O vacancy near the interface of SiO₂ on Si₃N₄, d = 0.4 Å from interface 1 into a-SiO₂, local coordination 2 × Si; HSE06 (remark: one site in one model; a metastable level; not converged with the cell's size; this method missed its lab check); trap energy ET − EV for the +2/+1 transition, with respect to the a-Si₃N₄ valence band: 0.18 eV; Ec − E(+2/+1), amorphous Si₃N₄: 4.26 eV; trap energy ET − EV for the +2/+1 transition, with respect to the a-SiO₂ valence band: 2.60 eV; Ec − E(+2/+1), amorphous SiO₂: 4.87 eV